Simulation summary

Compound & System & Method & Remark & Isotropic ¹¹⁹Sn hyperfine coupling constant A_iso [MHz] & A_dip(¹¹⁹Sn) (A∥ = A_iso + 2A_dip) [MHz] \\
\hline
rutile SnO2 & Al substitutional on Sn complexed with an Al substitutional on Sn, charge -1, spin 1/2, about Cs symmetry, nucleus: Sn with 6 O at 2.06 to 2.09 Å, 4.67 Å from the atom with the most spin & r2SCAN on HSE06 geometries & the isotropic part lacks core polarization & 26.5 & 0.57 \\